Formula & Symmetry & Case & Method & Remark & Result \\
\hline
Ti$_{2}$CN & Pmmm & ordered Pmmm structure & PBEsol & - & formation enthalpy -1.4 eV atom⁻¹ \\
HgSiCSe & - & sheet, +6% biaxial strain in its plane & PBEsol+SOC & doubtful & electron work function 4.6 eV \\
Na$_{4}$LiF$_{5}$ & R$\bar{3}$m & [0001] axis strained uniaxially by +0.5% & PBEsol & - & unit-cell parameter a 3.192 angstrom; unit-cell edge length c 39.61 angstrom; theoretical density 2.764 g/cc; mean NN distance 2.254 angstrom; smallest first-neighbour distance of sodium 2.298 angstrom; largest Na–ligand distance in the first coordination shell 2.299 angstrom \\
PtGe (platinum monogermanide) & P6$_{3}$mc & - & PBE & - & theoretical density 10.30 g/cc; mean NN distance 2.436 angstrom; unit-cell parameter a 3.690 angstrom; unit-cell edge length c 7.322 angstrom; shortest Pt–X distance (X any atom) 2.436 angstrom \\